Computed values

formula, space group, method, result
simple cubic Po, -, r2SCAN+rVV10, Im ε_inter at ħω = 3 eV 0.04; Im ε_inter at ħω = 5 eV 0.04
Sc2Au2Sn, P4/mbm, r2SCAN, average interband ε₂ between 800 and 2500 nm 37